Computed values

Mo (space group Im-3m), Ti-S pair (Ti on Mo's site and S on Mo's site), 108-site supercell, 2.47 Å apart, on lattice sites 2.73 Å apart, sharing no host neighbours | RPBE on rescaled r²SCAN geometries (remark: the same calculation in r2SCAN missed its lab check on indium's pairs in Cu and Ag) | binding energy (positive if they attract): -0.047 eV
Ru (space group P63/mmc), Al-P pair (Al on Ru's site and P on Ru's site), 96-site supercell, 2.95 Å apart, on lattice sites 2.71 Å apart, sharing 3 host neighbours | DFT-r2SCAN (remark: this method missed its lab check on indium's pairs in Cu and Ag; the interaction reaches far, so further shells and periodic images may matter; may not be converged with the k-mesh) | binding energy (positive if they attract): -0.007 eV
NiSi (space group Pnma, #62), Ga–O complex, with Ga substituting for Si and O sitting off-center in the Ni vacancy,, MnP type structure, 96-site supercell, 2.03 Å apart, on lattice sites 2.31 Å apart, sharing no host neighbours, O beside 2 Si | DFT-r2SCAN (remark: not checked against measurements; may include binding to the vacancy beside O) | binding energy (positive if they attract): 0.163 eV